Computed values

r2SCAN meta-GGA predicts that tetragonal NiRh4 (space group No. 139) has a formation energy from the elements of 0.03 eV atom⁻¹.
r2SCAN meta-GGA gives trigonal IrMgSrO6 (space group No. 149) a formation energy from the elements of -1.62 eV atom⁻¹.
HSE06 hybrid DFT predicts that LaBiO2Se (space group P21/m) has a formation energy from the elements of -2.11 eV atom⁻¹.
r2SCAN meta-GGA predicts that orthorhombic Al5Co4Ir (space group No. 65) has a formation energy from the elements of -0.63 eV atom⁻¹.
r2SCAN+SOC gives rhombohedral NbTaTi2C3 (space group No. 160) (remark: doubtful: it includes the strain energy of another functional's geometry) a formation energy from the elements of -0.83 eV atom⁻¹.
r2SCAN meta-GGA gives trigonal In7Mg2 (space group No. 162) a formation energy from the elements of -0.05 eV atom⁻¹.
DFT-LDA gives hexagonal ZnSnSe2 (space group No. 186) (remark: doubtful: it includes the strain energy of another functional's geometry) a formation energy from the elements of -0.38 eV atom⁻¹.
PET-OMat-S (machine-learned potential) predicts that orthorhombic Zn5Rh6B (space group No. 71) has a formation energy from the elements of -0.31 eV atom⁻¹.
r2SCAN+rVV10 predicts that LaRu2NiGa4 (space group R-3m) (remark: doubtful: it includes the strain energy of another functional's geometry) has a formation energy from the elements of -0.46 eV atom⁻¹.
PET-OMAD-S (machine-learned potential) gives orthorhombic Cu2VTa3 (space group No. 38) a formation energy from the elements of 0.09 eV atom⁻¹.
r2SCAN meta-GGA predicts that orthorhombic Hf2ScLu5N8 (space group No. 71) has a formation energy from the elements of -2.12 eV atom⁻¹.
MACE-MPA-0+D3(BJ) (machine-learned potential) predicts that a sheet of W2Mo3S6Se4 (space group Cm) (1 layer) has a formation energy from the elements of -0.75 eV atom⁻¹.
HSE06 hybrid DFT gives tetragonal AlTa4Si (space group No. 97) (remark: doubtful: it includes the strain energy of another functional's geometry) a formation energy from the elements of -0.47 eV atom⁻¹.
DFT-LDA predicts that tetragonal Mg4K2Cs2SbAs3 (space group No. 107) (remark: doubtful: it includes the strain energy of another functional's geometry) has a formation energy from the elements of -0.74 eV atom⁻¹.
DFT (PBEsol) predicts that orthorhombic Ga3AlPd10Mg2 (space group No. 38) has a formation energy from the elements of -0.67 eV atom⁻¹.
DFT (PBEsol) predicts that Sm6O6TeS2 (space group P-31m) has a formation energy from the elements of -2.79 eV atom⁻¹.